Computed values

When CaIrPb2 in Cmcm is calculated with HSEsol, the D(E) averaged from about 0.2 eV below to about 0.2 eV above E_F is 0.382 states/eV per atom.
When BaSrAs2O6 in Cm is calculated with LDA, the computed band-gap energy is 1.27 eV.